When the etch reaction FeCl2(s) + TMEDA(g) → FeCl2(TMEDA)(g) (TMEDA = tetramethylethylenediamine) of bulk FeCl2 [C2/m] is calculated with r2SCAN+rVV10, the overall reaction energy per atom removed is -0.13 eV.

When a Ga atom (neighbours O at 1.82, 1.86, 1.90 and 1.94 Å; nearest metal Ga at 2.94 Å; 2.2 Å from the defect) at an O vacancy (charge +2; the missing O was bonded to 3 Ga; nearest metals Ga at 2.2 Å, Ga at 2.3 Å, Ga at 2.4 Å, Ga at 2.9 Å and Ga at 3.3 Å) in amorphous Ga-Zn mixed oxide with a molar Ga-to-Zn ratio of 5:1 is calculated with r2SCAN ΔSCF (remark: not checked against measurements; a learned potential made the glass; without the cell's charged background, about 0.2 eV higher per unit of positive charge), the core-level Ga 2p binding-energy shift (relative to its element's mean in the defect-free film) is 0.52 eV.